Calculated properties

| Crystal | Symmetry | Case | Functional | Remark | Result |
|---|---|---|---|---|---|
| MgLa2P2 | P4/mbm | - | r2SCAN meta-GGA | - | average volume per atom 24.4 Å³ per atom |
| fcc Co | - | Re_Co, substituted fraction x = 1/27 | PBEsol+DMFT | - | maximum long-time d-shell magnetic moment in the paramagnetic phase 0.648 μB; largest unscreened (instantaneous) d-shell local moment 1.596 μB |
| Sn2In3AuS8 | R3m | neutral S vacancy (next to 3 In and 1 Sn), 28-atom cell, from the pure elements | HSE06 hybrid DFT | doubtful: it includes the strain energy of another functional's geometry | E_f 1.35 eV |
| HfNiSi | R-3m | - | BLYP | - | calculated HOMO-LUMO gap 0.129 eV |